First-principles data

* hafnium oxide [#14], baddeleyite structure, a < b < c, β = 100°, (011)[100] shear, all other stress components relaxed: r²SCAN separation of the hafnium–oxygen neighbours most extended by the load when sheared to 0% strain 2.239 angstrom, separation of the hafnium–oxygen neighbours most extended by the load when sheared to 1.4% strain 2.258 angstrom, separation of the hafnium–oxygen neighbours most extended by the load when sheared to 3.5% strain 2.283 angstrom, separation of the hafnium–oxygen neighbours most extended by the load when sheared to 7% strain 2.335 angstrom, separation of the hafnium–oxygen neighbours most extended by the load when sheared to 8.8% strain 2.373 angstrom, separation of the hafnium–oxygen neighbours most extended by the load when sheared to 10.5% strain 2.412 angstrom